Compound  Space group  Case  Method  Remark  Result
tetragonal Ta3B2  P4/mbm  hafnium substitutional on tantalum (Hf_Ta) (12-fold site), 1 in 24  DFT (r2SCAN)  doubtful: the average over energy may be far from the value at the Fermi level itself, and can even change the other way  density of electronic states g(E) within roughly 0.4 eV on either side of the Fermi level 0.287 states/eV per atom
trigonal Nb6C5N  P-31m  neutral nitrogen on the carbon site (N_C) (site 3 of 3), 36-atom cell  DFT (r2SCAN)  -  density of electronic states g(E) within roughly 0.4 eV on either side of the Fermi level 0.397 states/eV per atom
cubic MnFe2Si  Fm-3m  -  MS-PBEl  -  density of electronic states g(E) within roughly 0.4 eV on either side of the Fermi level 0.718 states/eV per atom; spin polarization P close to the Fermi level 98.27 %; highest spin magnetic moment among all atomic sites 2.598 Bohr magnetons
Nb3MoCo3  P6mm  -  DFT (PBEsol)  -  density of electronic states g(E) within roughly 0.4 eV on either side of the Fermi level 1.007 states/eV per atom; G_H 126.9 GPa; Young's modulus (Voigt–Reuss–Hill average) 323.8 GPa; maximum zone-centre phonon frequency ω_max of the modelled cell 361.6 cm^-1; ν (Hill average) 0.276; longitudinal wave velocity of the polycrystalline aggregate 6.583 km/s
face-centered cubic nickel  -  substitutional scandium (Sc_Ni), 1 in 27  DFT (r2SCAN)  -  density of electronic states g(E) within roughly 0.4 eV on either side of the Fermi level 1.133 states/eV per atom; spin polarization P close to the Fermi level -72.47 %; highest spin magnetic moment among all atomic sites 0.839 Bohr magnetons
trigonal Zr3Co2PdAl3  P31m  -  DFT (r2SCAN)  -  density of electronic states g(E) within roughly 0.4 eV on either side of the Fermi level 0.537 states/eV per atom
tetragonal Sc3ZrGa12  P4/mmm  -  DFT (PBEsol)  -  density of electronic states g(E) within roughly 0.4 eV on either side of the Fermi level 0.360 states/eV per atom
cubic Fe2AlGe  Pm-3m  neutral interstitial helium atom (He_i), 32-atom cell  N12  -  density of electronic states g(E) within roughly 0.4 eV on either side of the Fermi level 0.797 states/eV per atom
CaNbO3  Pnma  -  OFR2  -  density of electronic states g(E) within roughly 0.4 eV on either side of the Fermi level 0.358 states/eV per atom
ScGe3  Cmcm  neutral Ge vacancy (site 3 of 3), 32-atom cell  DFT (PBEsol)  -  density of electronic states g(E) within roughly 0.4 eV on either side of the Fermi level 0.388 states/eV per atom
tetragonal ZrNi2Si2  I4/mmm  antimony substitutional on silicon (Sb_Si), 1 in 10  r2SCAN+SOC  -  density of electronic states g(E) within roughly 0.4 eV on either side of the Fermi level 0.544 states/eV per atom
tetragonal YbBi2O4Br  P4/mmm  neutral oxygen vacancy defect (v_O), 32-atom cell  mTASK  -  density of electronic states g(E) within roughly 0.4 eV on either side of the Fermi level 0.316 states/eV per atom
rhombohedral Ta2V3Mo  R-3m  niobium substitutional on vanadium (Nb_V), 1 in 12  rMS-RPBEl  doubtful: the average over energy may be far from the value at the Fermi level itself, and can even change the other way  density of electronic states g(E) within roughly 0.4 eV on either side of the Fermi level 0.713 states/eV per atom
tetragonal Rh5GaS8  I-4m2  neutral rhodium vacancy defect (v_Rh) (6-fold site), 28-atom cell  hybrid DFT (HSE06)  doubtful: the run may have ended in a false, metastable or unconverged electronic or spin state  density of electronic states g(E) within roughly 0.4 eV on either side of the Fermi level 0.218 states/eV per atom
LaB2C  R-3m  -  DFT (r2SCAN)  -  density of electronic states g(E) within roughly 0.4 eV on either side of the Fermi level 0.278 states/eV per atom
rhombohedral barium chromate(V)  R-3m  lanthanum substitutional on barium (La_Ba) (6-fold site), 1 in 6  r2SCAN+rVV10  doubtful: the cells may differ in a second way, such as a distortion that only some of them made, so their differences needn't come from the stated change  density of electronic states g(E) within roughly 0.4 eV on either side of the Fermi level 0.305 states/eV per atom